Computed values

As measured, AuIn2 (Fm-3m) has a Debye temperature of 187 K. PBE0 gives AuIn2 in Fm-3m a Debye temperature of 172 K.
When PtAs2 (Pa-3) is measured, the Debye temperature is 325 K (approximate). HSE06+D3 gives sperrylite (platinum diarsenide) a Debye temperature of 406 K.
Measurements on Co3LuB2 (P6/mmm) find a Debye temperature of 476 K (calorimetric, specific heat). r2SCANh gives Co3LuB2 in P6/mmm, no. 191 a Debye temperature of 562 K.
In experiments on Ca3Al2Si3O12 (Ia-3d), the Debye temperature is 824 K (grossular garnet, 300 K). HSE06 predicts that Ca3Al2Si3O12 in Ia-3d has a Debye temperature of 824 K.
Measurements on Fe4LaSb12 (Im-3) find a Debye temperature of 331 K (filled skutterudite, 298 K, diffraction, framework atoms (Fe, Sb) only, Debye model applied to room-temperature Uiso, atomic displacement parameters). r2SCANh gives filled skutterudite Fe4LaSb12 (remark: perhaps far from converged in the k-mesh) a Debye temperature of 306 K.
As measured, NaBrO3 (P213) has a Debye temperature of 247 K. HSEsol predicts that sodium bromate in P213, no. 198 has a Debye temperature of 319 K.
When YAl3(BO3)4 (R32) is measured, the Debye temperature is 820 K (calorimetric, approximate value, from 1.5-25 K data, specific heat). HSE06+D3 predicts that YAB (YAl3(BO3)4) in R32 has a Debye temperature of 795 K.
Measurements on CdS (P63mc) find a Debye temperature of 215 K (from elastic constants, low-temperature limit, T = 0). HSE06+D3 predicts that hawleyite (cadmium monosulfide) has a Debye temperature of 216 K.